trigonal SrY$_{2}$Zr$_{6}$N$_{9}$ (P$\bar{3}$1m, trigonal) / DFT-r2SCAN / volume 13.0 Å^3/atom
trigonal WBSe$_{3}$ (P$\bar{3}$m1, trigonal) / rev-vdW-DF2 / volume 18.9 Å^3/atom
Ca5Y2O8 (Immm) / DFT-r2SCAN / volume 14.7 Å^3/atom
monoclinic Y$_{2}$Cu$_{5}$Be$_{2}$Al$_{3}$ (P2/m, monoclinic) / DFT-r2SCAN / volume 14.8 Å^3/atom
monoclinic Ti$_{2}$Ni$_{7}$ (C2/m, monoclinic) / DFT-r2SCAN / volume 11.4 Å^3/atom
tetragonal NiPt$_{3}$Be$_{2}$ (P4/mmm, tetragonal) / DFT-r2SCAN / volume 11.8 Å^3/atom
rhombohedral CaSn$_{2}$N$_{2}$ (R$\bar{3}$m, rhombohedral) / r2SCAN+rVV10 / volume 18.3 Å^3/atom
orthorhombic LuHf$_{2}$Pt$_{3}$Sn$_{2}$Bi (Imm2, orthorhombic) / DFT-r2SCAN / volume 22.2 Å^3/atom
orthorhombic LiCdTeCl (I2$_{1}$2$_{1}$2$_{1}$, orthorhombic) / r2SCAN+rVV10 / volume 27.2 Å^3/atom
NaBiSe2 (P41212) / DFT-r2SCAN / volume 27.3 Å^3/atom
orthorhombic InGa$_{2}$As$_{3}$ (Cmc2$_{1}$, orthorhombic) / r2SCAN+rVV10 / volume 24.2 Å^3/atom
orthorhombic Sr$_{2}$Nb$_{2}$SiO$_{7}$ (Pca2$_{1}$, orthorhombic) / DFT-r2SCAN / volume 13.5 Å^3/atom